According to Boltzmann transport at a constant relaxation time (r²SCAN's bands fitted to HSE06's, with spin-orbit coupling), kesterite Cu2ZnGeS4 in I-4 has a hole conductivity effective mass at p = 10²¹ cm⁻³ and 600 K of 1.11 mₑ, a CRTA Seebeck coefficient α at a p-type doping level of 10²¹ cm⁻³ and 600 K of 134 μV/K, a peak σS² along the most favorable axis relative to σS² along the least favorable axis at equal n-type doping (600 K) of 3.2, a p-type power factor anisotropy at 600 K (best-axis peak over worst-axis value at the same doping) of 1.0, a Nv*K* at 600 K for an electron density of 10²¹ cm⁻³ of 1.5 and a Nv*K* at 600 K for a hole density of 10²¹ cm⁻³ of 3.6.

At the Boltzmann transport at a constant relaxation time (r²SCAN's bands fitted to HSE06's, with spin-orbit coupling) level, Cs2NiTe2 in Pnnm shows a hole conductivity effective mass at p = 10²¹ cm⁻³ and 600 K of 2.85 mₑ, a CRTA Seebeck coefficient α at a p-type doping level of 10²¹ cm⁻³ and 600 K of 97 μV/K, a peak σS² along the most favorable axis relative to σS² along the least favorable axis at equal n-type doping (600 K) of 142.0, a p-type power factor anisotropy at 600 K (best-axis peak over worst-axis value at the same doping) of 1000, a Nv*K* at 600 K for an electron density of 10²¹ cm⁻³ of 4.5 and a Nv*K* at 600 K for a hole density of 10²¹ cm⁻³ of 0.5.

At the Boltzmann transport at a constant relaxation time (r²SCAN's bands fitted to HSE06's, with spin-orbit coupling) level, monoclinic calcium iron palladium hydride Ca2FePdH6 in C2/m shows a hole conductivity effective mass at p = 10²¹ cm⁻³ and 600 K of 3.05 mₑ, a CRTA Seebeck coefficient α at a p-type doping level of 10²¹ cm⁻³ and 600 K of 170 μV/K, a peak σS² along the most favorable axis relative to σS² along the least favorable axis at equal n-type doping (600 K) of 1.1, a p-type power factor anisotropy at 600 K (best-axis peak over worst-axis value at the same doping) of 2.7, a Nv*K* at 600 K for an electron density of 10²¹ cm⁻³ of 2.8 and a Nv*K* at 600 K for a hole density of 10²¹ cm⁻³ of 1.3.